Formula & Symmetry & Method & Modulus of rigidity (G) [GPa] & Young's modulus (Y) [GPa] \\
\hline
Li3Ti4Ni4In3Sn & R3m & r2SCAN+rVV10 & 74 & 185 \\
vanadium dioxide & Pbcn & r²SCAN & 96 & 249 \\
Sn$_3$Co$_2$Se$_3$ & R-3 & r²SCAN & 61 & 150 \\
CaAlSiH & P3m1 & r²SCAN & 43 & 103 \\
PbSi$_2$O$_6$ & P-31m & r2SCAN+rVV10 & 130 & 326 \\
Co$_4$Mn & I4/mmm & r²SCAN & 107 & 267 \\
BeCuSe$_2$ & P-4m2 & r²SCAN & 29 & 77 \\
NiRu(BO3)2 & R-3 & r2SCAN+U & 88 & 229 \\
Hf3TaC4 & Pm-3m & r²SCAN & 215 & 510 \\
InY$_2$N$_3$ & Immm & r²SCAN & 101 & 254 \\
NaSbTe$_2$ & R-3m & r2SCAN+rVV10 & 20 & 51 \\
Pt$_8$Y$_8$O$_{27}$ & Cm & r²SCAN & 96 & 248 \\